atomic Cl adsorbed on amorphous Si2N2O with 1.7 NH2, 3.4 OH and 3.4 NH per nm² (θ = 0.85 nm⁻²) was studied in r²SCAN+rVV10 (remark: one small patch, and a learned potential made the glass; the surface is metastable, as it has a lower form), where its shortest Cl-N bond length between adsorbate and surface equals 2.53 Å and its minimum H-bond length, surface O-H···Cl (H···acceptor distance) equals 2.39 Å.